Computed values

crystal, case, method, remark, in-plane surface stress τ in the direction of the 5.09 Å cell vector (positive in tension) [N/m], in-plane surface stress normal to the 5.09 Å lattice vector (positive = tensile) [N/m], absolute shear surface stress along the 5.09 Å lattice vector [N/m]
"m-HfO2 (010) slab in vacuum (P21/c, 6 cation layers)", each face with 1 extra O in peroxide form per 26 Å² surface cell, r2SCAN+rVV10, not checked against measurements, 0.62, 5.42, 0.16